Computed values

* H at an interstitial site in amorphous In-Zn oxide (In:Zn = 5:1 at. ratio), q = -1, d(H–In) = 1.85 Å, 1.88 Å, d_min(H···O) = 2.62 Å: r2SCAN (remark: a learned potential made the glass; this method's wavenumbers just missed their lab check) harmonic ν_max of H 1684 cm⁻¹, Bader atomic charge of H -0.46 e
* non-crystalline In–Ga–Zn oxide with [In]:[Ga]:[Zn] = 1:3:2, Zn atom (neighbours O at 1.94, 1.97, 2.09 and 2.49 Å; nearest metal In at 2.92 Å; 2.02 Å from the defect) at an O vacancy (charge +1; the missing O was bonded to 1 In, 1 Ga and 1 Zn; nearest metals Ga at 1.7 Å, Zn at 2.0 Å, In at 2.5 Å, Ga at 3.1 Å and In at 3.5 Å): LAK on r²SCAN geometries (remark: not checked against measurements; a learned potential made the glass; the isotropic part lacks core polarization; this form is never the stable one in HSE06) isotropic value of the ⁶⁷Zn hyperfine A tensor 80.0 MHz, principal ⁶⁷Zn HFCC (smallest in magnitude) 71.0 MHz, intermediate-magnitude principal component of the zinc-67 hyperfine interaction 74.0 MHz, principal ⁶⁷Zn hyperfine coupling constant of largest magnitude 96.0 MHz
* unsupported (101̄0) nanosheet of 6 cation layers taken from the wurtzite polymorph of AlN (P6_3mc), 2×1 slab, coverage of 4 H₂O per 31 Å² on each face: one-shot HSE06 on r²SCAN+rVV10 orbitals and geometries (remark: not checked against measurements; sensitive to the arrangement of H; the k-mesh can miss a band edge) electron affinity from the bulk CBM, averaged over both surfaces 2.00 eV
* aqueous conversion of [Ru(C6H5O)(H2O)5]²⁺ (octahedral, doublet, ligand bound by 1 phenolic O) to [Ru(C6H6O)(OH)(H2O)4]²⁺ (octahedral, doublet, ligand bound by 1 phenolic OH), balanced by liquid water; ligand, in any protonation state: phenolate: PBE0-D3(BJ)/SMD//B3LYP-D4 with no outer waters (remark: not checked against measurements) Gibbs energy change under standard-state conditions at 25 °C 34.9 kJ/mol
* subsurface phosphorus occupying an interstitial position in Al-terminated Al₃Ta(110), 1.4 P/nm², most stable site at a depth of 2.15–5 Å: BEEF-vdW on rescaled rev-vdW-DF2 geometries (remark: the same calculation in rev-vdW-DF2 missed its lab check on pure metals; metastable, as a structure with a displaced host atom lies over 1 eV lower) absorption energy of P relative to PH₃(g) − 3/2 H₂(g) (negative = exothermic) 3.70 eV, relative energy vs. surface P 4.54 eV
* antiperovskite La3AlN (space group Pm-3m), r2SCAN structure: PBEsol + Boltzmann transport with a constant mean free path (remark: the same calculation in r2SCAN missed its lab check; without dispersion, so weakly bound layers or chains may lie too far apart) apparent carrier conc. n_Hall at 295 K (from magnitude of avg. RH) 32.8 ×10²² cm⁻³, μH/λ at 295 K (mean free path λ in nm) 0.0983 cm² V⁻¹ s⁻¹
* 2-atom W cluster on TiN(111) capped by 1 ML NH occupying the N sites of the following layer: r²SCAN+rVV10 (remark: an idealized termination; this method missed its lab check; reactions weren't searched for, so a lower one may exist) energy difference E(surface bonds broken) − E(lowest intact form) -1.29 eV
* bare copper(111), reaction [C4H9S]* + Hf(NEtMe)4 → NEtMe* + [C4H9S]Hf(NEtMe)3* (Hf(NEtMe)4 = tetrakis(ethylmethylamido)hafnium) at a full inhibitor layer of butanethiol (bound by BuSH → C4H9S* + ½ H2; 6.1 per nm²), less one molecule per cell,, in-plane cell area 1.48 nm², pressure of the gas 10 Pa: transition-state theory on optB88-vdW//r²SCAN+rVV10 (remark: not checked against measurements; a higher saddle may lie on the way; a product has no bond to the surface, and might desorb; a surface atom is drawn up, over an unknown barrier; an inhibitor lifts off the surface, over an unknown barrier; an unconfirmed saddle; the product can fall back, so it assumes a further step that takes 1 s; the separated products may be too high; with estimated vibrations) log10(net TOF / s⁻¹) at 150 °C, without competing reactions -27.5, log10(net TOF / s⁻¹) at 250 °C, without competing reactions -25.4, log10(net TOF / s⁻¹) at 350 °C, without competing reactions -24.0
* the aqueous oxidation of the Si-Si bond of Si(BH3⁻)(SiH3)(OH)-SiH3 (a cluster model of silicon with boron) by peracetic acid, 3 further explicit waters, etchant at 1 mol/L, one-step oxidation: r²SCAN-D4/SMD//B3LYP-D4 (remark: this method missed its lab check) free energy of the pre-reaction complex with respect to the isolated reactants at 25 °C 12.5 kJ/mol, Gibbs energy of the transition state relative to the separated reactants (2 Si-O bonds form, Si-Si breaks, O-O breaks and 5 H transfers, 25 °C) 57.2 kJ/mol, relative Gibbs energy of the post-reaction complex (25 °C, separated reactants as zero) -494.1 kJ/mol
* chlorine-passivated Si(100)-2×1 surface with a single Cl on every dimer atom, O atom (in O4Ru; bonded to Ru, and to 2 Si of the surface; O-Ru 2.26 Å, O-surface Si 1.65 to 1.72 Å; one of 2 alike) of reacted RuO4 (split into Ru (on Si) and 4 × O (on Si)), 0.85 nm⁻² coverage: HSE06 ΔSCF on r²SCAN+rVV10 geometries (remark: its lab check passed, but had no case like this; other products may be lower; less sure, as electrons probably drifted into a level that the hole pulls down) O 1s core ionization energy (relative to the vacuum level of the surface with no adsorbate, calibrated using one experimental peak) 537.35 eV
* fluorinated monoclinic HfO₂(1̄11) surface at a F coverage of 18.3 nm⁻², ligand transfer F* + SiCl4 → Cl* + SiFCl3, which hands Cl to a top Hf atom (originally bonded to 5 F and 3 O; already with 2 Cl in place of as many F; already 2.8 Å from its original site), cell area 1.31 nm²: transition-state theory on HSE06-D3(BJ)//r²SCAN+rVV10 (remark: r2SCAN+rVV10 missed its lab check on barriers; a higher saddle may lie on the way; the barrier may be largely the molecule's release from another site; the starting surface has a lower form; the surface is metastable, as it has a lower form) log10(rate/s⁻¹) per free site, from the gas at 1 Torr and 150 °C -5.6, log10(rate/s⁻¹) per free site, from the gas at 1 Torr and 250 °C -4.4, log10(rate/s⁻¹) per free site, from the gas at 1 Torr and 350 °C -3.6, log10 of the rate constant (s⁻¹) from the adsorbed state at 150 °C -1.4, log10 of the rate constant (s⁻¹) from the adsorbed state at 250 °C 1.1, log10 of the rate constant (s⁻¹) from the adsorbed state at 350 °C 2.8
* substitutional N at the O site in a-InGaZnO with In:Ga:Zn = 2:3:1, for EF at the conduction band minimum and ½N₂ and ½O₂ reservoirs, at the oxygen site formerly bound to gallium at 1.85 and 2.02 Å and indium at 2.09 Å: HSE06 (remark: a learned potential made the glass; not checked against measurements, and a related check on crystals missed; a single hole may be bound too weakly; one site in one model) formation energy at charge 0 4.58 eV
* ZnO, P_{Zn}, at the chemical-potential limit giving the lowest formation energy, Δμ(P) = -0.73 eV, Δμ(Zn) = 0 eV (elemental references): r²SCAN with HSE06 band edges (remark: an unsure finite-size correction; not checked against measurements) defect formation energy ΔHD,q (q = +3, EF = EV) -5.29 eV, midgap formation energy -1.48 eV
* aqueous-phase rupture of the Si–O linkage by the HF₂⁻ ion in tin silicate modeled as the cluster Si(OH)₃-OSn(OH)₃, with 3 extra explicit water molecules and 1 M etchant, via an associative route: PBE0-D3(BJ)/SMD//B3LYP-D4 (remark: this method missed its lab check; the metal has fewer neighbors than in many solids, so may react far more easily than its film; the metal may hold too few waters; forms with a further bridge, which can be much lower, were left out) effective activation Gibbs energy at 25 °C (maximum rise above the lowest preceding minimum, reactants included) 50.0 kJ/mol, lg(k/s⁻¹) per bond from Eyring theory at 25 °C and c(etchant) = 1 mol/L 4.0
* clean NiAl(110) surface, Ni atom (bonded to 4 C, and to 2 Ni and 2 Al of the surface) of intact adsorbed Ni(CO)4, 1.08 nm⁻² coverage: PBEsol ΔSCF on r²SCAN+rVV10 geometries (remark: its lab check passed, but had no case like this; partly dissociated, with a bond stretched by over 18%; at best metastable, as a reacted form is lower; less sure for a transition metal in a compound) Ni 2p3/2 core-level binding energy (CLBE, Fermi-level reference, aligned to one measured peak) 854.16 eV, ΔBE(Ni 2p3/2) vs. the substrate peak 1.29 eV
* electron-attachment-induced fragmentation of vapor-phase BCl₂I into BClI⁻ and neutral Cl: ωB97M-V//ωB97X-D3(BJ) (remark: not checked against measurements) thermodynamic energy threshold E_thr at 0 K 3.34 eV
* three-step thermal ALD of Ru on the Ru(0001) surface with sequential RuH₂(PF₃)₄, O₂ and NH₃ exposures, doses: 10 Pa for 2 s then 100 Pa for 10 s then 100 Pa for 10 s, with 5 s purges: a mean-field microkinetic model on r²SCAN+rVV10//rev-vdW-DF2 (worse than guessing on published processes) (remark: this model missed its lab check; no growth of Ru, with solid RuO2 favoured; that may be false, as this functional puts deposition too far uphill; the precursor alone deposits more if its residues can form a compound) net number of Ru atoms deposited per unit area per cycle at 400 °C 0.029 atoms/nm²
* the gas-phase reaction AlCpCl2 → AlCpCl + Cl: a collision-limit estimate on PBE0-D3(BJ) (remark: not checked against measurements) log10 of the upper-bound first-order rate constant (s⁻¹) in the high-pressure limit at 200 °C -34.0, log10 of the upper-bound first-order rate constant (s⁻¹) in the high-pressure limit at 300 °C -25.1, log10 of the upper-bound first-order rate constant (s⁻¹) in the high-pressure limit at 400 °C -18.9
* amorphous In-Ga-Zn oxide (In:Ga:Zn = 2:1:2), O atom (bonded to 3 In; 2.86 Å from the defect) at interstitial H (charge +1; as a hydroxyl; nearest metals In at 2.6 Å, Zn at 2.7 Å, In at 2.7 Å, In at 2.7 Å and In at 2.8 Å): LAK on r²SCAN geometries (remark: such values missed their lab check; a learned potential made the glass) electric quadrupole coupling constant C_Q of the O-17 nucleus 3.65 MHz
* non-crystalline In–Ga–Zn oxide with [In]:[Ga]:[Zn] = 4:2:3, Zn atom (bonded to 3 O; to 4 O without the defect; 2.37 Å from the defect) at an O vacancy holding one H (charge +1; as H on metal; the missing O was bonded to 1 In, 1 Ga and 1 Zn; nearest metals Ga at 1.8 Å, In at 2.1 Å, Zn at 2.4 Å, In at 3.2 Å and Zn at 3.3 Å): HSE06 on r²SCAN geometries (remark: such values missed their lab check; a learned potential made the glass) zinc-67 quadrupolar coupling C_Q 53.4 MHz
* ZnSe (space group F-43m), slip by 1/2[1-10] on (111), in the shuffle set, under 3% compressive strain along the plane's normal, counting the work against that constant stress: r2SCAN magnitude of the slip displacement vector 4.007 Å
* interstitial O in amorphous In-Zn oxide (In:Zn = 1:2), at a site where it rests at charge 0 as a peroxide ion, with O bonded to Zn at 2.05 Å, Zn at 2.05 Å, Zn at 2.09 Å, and O bonded to Zn at 2.04 Å, In at 2.19 Å: HSE06 (remark: a learned potential made the glass; not checked against measurements, and a related check on crystals missed; one site in one model) (0/2-) defect level above the top of the valence band 1.40 eV
* Co(CH₂CHCH₂)(CO)₂* → Co(CH₂CHCH₂)(CO)* + CO* on Co(0001): optB88-vdW//rev-vdW-DF2 (remark: the same calculation in rev-vdW-DF2 missed its lab check; the saddle has no imaginary mode on a rigid slab) forward barrier Ea,fwd, referenced to the adsorbed reactant 0.27 eV
* asymmetric coincidence-site-lattice GB in bcc W, Σ = 75, 52.2°, (3 4̄ 0)/(2 1̄1 10), with C interstitial, rank 2 among 135 sites, lowest MLIP energy first, solute density 0.66 nm⁻²: r2SCAN (remark: not checked against measurements) segregation energy, E_seg = E(segregated) − E(most stable site in bulk W) -2.82 eV
* orthorhombic NbPd₂ (space group Immm, orthorhombic): r²SCAN + spin-orbit coupling + Boltzmann transport (remark: the same calculation in r2SCAN missed its lab check) a-axis phonon-limited resistivity at 373 K 13.0 μΩ·cm, phonon-limited electrical resistivity along b at 373 K 13.7 μΩ·cm, ρph along the c axis at 373 K 27.2 μΩ·cm, phonon-limited electrical resistivity at 373 K, averaged over directions 16.1 μΩ·cm
* CHOH* → COH* + H* on the N-terminated ε-TaN(101̄1) surface: RPBE//rev-vdW-DF2 forward barrier Ea,fwd, referenced to the adsorbed reactant 0.68 eV
* a regular O atom near the interface of amorphous HfO2 on amorphous InGaZnO4, 0.9 Å into the amorphous InGaZnO4 from interface 2, total charge +1, reaction: O-H → H on another O, sought towards the channel's middle: HISS (remark: one path at one site in one model; not checked against measurements) Ea (forward) 1.06 eV, reverse barrier 0.90 eV, energy difference between final and initial states, E_f − Ei 0.16 eV
* Ru2Al3 (space group I4/mmm), F trapped at a vacancy of Ru, F next to 5 Al, including the vacancy's formation, F taken from F2 gas, removed Ru referred to the pure element: RPBE on rescaled r²SCAN geometries (remark: not checked against measurements) solution energy E_sol excluding zero-point energy -0.52 eV, impurity solution energy after r2SCAN zero-point correction -0.51 eV
* Nd-doped, O-deficient tetragonal HfO₂ (P42/nmc) with Nd on 12.5% of cation sites and compensating vacancies on 3.12% of O sites, unstressed, disorder represented by a single Hf₂₈Nd₄O₆₂ quasirandom cell: LDA (remark: the same calculation in r2SCAN+rVV10 missed its lab check; the polar phase is strongly distorted; the tetragonal cell is distorted, and is tetragonal only on average) ΔE vs. Pca2_1 -20.8 meV per formula unit
* gas-phase reaction [Ba(OEt)2]2 → 2 Ba(OEt)2: CCSD(T)//PBE0-D3(BJ) (remark: not checked against measurements) heat of dissociation at 298 K 215.5 kJ/mol
* MgO, Zn_{Mg}: DD-RSH-CAM zero-phonon line (ZPL) for electron capture at q = +1 7.39 eV, relaxation energy for electron capture in charge state +1 1.38 eV, avg. phonon energy (e⁻ capture at q = +1) 66 meV, lower bound on the electron–phonon coupling strength (Huang–Rhys S) for electron capture at defect charge +1 21.0, classical activation energy for non-radiative electron capture by a centre of charge +1 6.54 eV, emission peak energy for radiative electron capture in charge state +1 6.01 eV
* Rh(111) with a terrace O density of 1.0 per nm², etch step *Rh + *O → RhO(g) (the Rh is an adatom, and takes O from the terrace), cell area 0.99 nm²: RPBE//r²SCAN+rVV10 (remark: not checked against measurements; its electronic state is in doubt; r2SCAN+rVV10's magnetism here may be an artefact) energy of reaction to the adsorbed products, desorption energy not included 0.21 eV